Computed values

When GeSi₄C [Imm2, orthorhombic] is calculated with r2SCAN meta-GGA, the d_max from Si to its first coordination shell is 2.398 Å.

When orthorhombic dinickel silicide is calculated with r2SCAN meta-GGA, the d_max from Si to its first coordination shell is 2.696 Å.

When Hf₃SiO [Cmcm, orthorhombic] (at 6 GPa) is calculated with r2SCAN meta-GGA, the d_max from Si to its first coordination shell is 2.763 Å and the volume change is -3.140 %.

When Zr₂PtNiSi₄ [Cmc2₁, orthorhombic] (biaxial ε∥ = +2.25%, (001) plane) is calculated with r2SCAN meta-GGA, the d_max from Si to its first coordination shell is 3.094 Å and the relative change in the (001) interplanar spacing is -1.950 %.

We ran r2SCAN meta-GGA on PbSiGe₂ [Pmm2, orthorhombic] (biaxial ε∥ = +1.5%, (001) plane) and found that its d_max from Si to its first coordination shell is 2.660 Å and its relative change in the (001) interplanar spacing is -1.221 %.